{"compound": "TaVO5", "space_group": "Cm", "system": "+3% uniaxial strain along [100]", "method": "DFT-PBEsol", "hole conductivity effective mass (directional harmonic mean) [m_e]": 2.407, "ΔE vs. the undeformed cell [meV/atom]": 6.993, "applied uniaxial stress (σ > 0 for tension) [GPa]": 5.952}
{"compound": "tantalum nitride", "space_group": "#109", "system": "(001) in-plane biaxial strain of +1%", "method": "DFT-PBEsol", "hole conductivity effective mass (directional harmonic mean) [m_e]": 0.182, "ΔE vs. the undeformed cell [meV/atom]": 5.592, "mean in-plane normal stress in the tension-positive convention [GPa]": 8.356}
{"compound": "NaMg₄LaSb₄", "space_group": "#10", "method": "BLYP+D3", "hole conductivity effective mass (directional harmonic mean) [m_e]": 0.260}
{"compound": "W₂Mo₂Se₃Te₅", "space_group": "#156", "method": "GLLB-SC", "hole conductivity effective mass (directional harmonic mean) [m_e]": 0.712}